Computed values

We ran the study of a defect (r2SCAN, against HSE06's band edges) on Ni_Si in Mg2Si2As3P [#5] and found that its defect's formation energy in mid-gap, under the growth that favours it is 2.18 eV and its defect's formation energy in mid-gap on its cheapest site, under the growth that favours it is 2.18 eV.
We ran the study of a defect (r2SCAN, against HSE06's band edges) on As_S in monoclinic Cu2SiS3 and found that its defect's formation energy in mid-gap, under the growth that favours it is 0.94 eV.
When Mo_B in magnesium heptaboride (MgB7) [#74] is calculated with the study of a defect (r2SCAN, against HSE06's band edges), the defect's formation energy in mid-gap, under the growth that favours it is 5.80 eV.
We ran the study of a defect (r2SCAN, against HSE06's band edges, with one trapped carrier's self-interaction removed) on Li_In in stannite CuZn2InS4 [#121] and found that its defect's formation energy in mid-gap, under the growth that favours it is 1.06 eV.
We ran the study of a defect (r2SCAN+rVV10, against HSE06's band edges) on O_i in MgHgZn2Se4 [#121] and found that its defect's formation energy in mid-gap, under the growth that favours it is 2.59 eV and its interstitial's formation energy in mid-gap, from its element is -0.58 eV.
When Li_i in sillenite Bi12GeO20 is calculated with the study of a defect (r2SCAN, against HSE06's band edges, with one trapped carrier's self-interaction removed), the defect's formation energy in mid-gap, under the growth that favours it is 0.57 eV and the interstitial's formation energy in mid-gap, from its element is -1.58 eV.
When interstitial Zn in Al2SnO4 [Ama2] is calculated with the study of a defect (r2SCAN, against HSE06's band edges), the defect's formation energy in mid-gap, under the growth that favours it is 2.53 eV and the interstitial's formation energy in mid-gap, from its element is 1.60 eV.
We ran the study of a defect (r2SCAN, against HSE06's band edges, with one trapped carrier's self-interaction removed) on Be_i in tetragonal zirconia and found that its defect's formation energy in mid-gap, under the growth that favours it is -1.19 eV and its interstitial's formation energy in mid-gap, from its element is -1.81 eV.
When Na_i in Zn3TeSe2 [#9] is calculated with the study of a defect (r2SCAN+rVV10, against HSE06's band edges), the defect's formation energy in mid-gap, under the growth that favours it is 0.92 eV and the interstitial's formation energy in mid-gap, from its element is -0.20 eV.
When H_i in Tl5Nb2S4Br9 [#71] is calculated with the study of a defect (r2SCAN+rVV10, against HSE06's band edges), the defect's formation energy in mid-gap, under the growth that favours it is 1.92 eV.
We ran the study of a defect (r2SCAN, against HSE06's band edges) on Cr_Ga in ZB gallium arsenide and found that its defect's formation energy in mid-gap, under the growth that favours it is 1.31 eV.
We ran the study of a defect (r2SCAN, against HSE06's band edges) on H_i in osmium disulfide (OsS2) [#58] and found that its defect's formation energy in mid-gap, under the growth that favours it is 1.48 eV.